DFT results

At the PET-OMat-S (machine-learned potential) level, orthorhombic NiCuAl2 (space group #44) shows an E_f of -0.3 eV per atom.
At the LDA level, monoclinic AgAu4In5 (space group #6) shows an E_f of -0.1 eV per atom.
According to PET-OMat-S (machine-learned potential), NiSe (space group P4/nmm) (remark: doubtful: it includes the strain energy of another functional's geometry) has an E_f of -0.2 eV per atom. In the lab, NiSe (phase not stated) shows a formation enthalpy of -14.1 kcal/mol (298 K).
At the PET-MAD-S 1.6 (machine-learned potential) level, AuCd (space group P-6m2) (remark: doubtful: it relaxed to a cell whose proportions differ from the given one's by over 8%) shows an E_f of -0.1 eV per atom. Experimentally, AuCd (phase not stated) has a formation enthalpy of -9.28 kcal/mol (298.15 K).
According to PET-OMat-S (machine-learned potential), monoclinic Pb3Sn2Se5 (space group #12) has an E_f of -0.5 eV per atom.
According to SevenNet-l3i5 (machine-learned potential), Al6AsP5 (space group P31m) has an E_f of -0.6 eV per atom.
At the SevenNet-0 (machine-learned potential) level, monoclinic Li4Mg (space group #12) shows an E_f of 0.0 eV per atom.
According to r2SCAN, rhombohedral zinc metasilicate (space group #161) has an E_f of -2.3 eV per atom. As measured, ZnSiO3 (phase not stated) has a formation enthalpy of -1262 kJ/mol, or -2.616 eV/atom.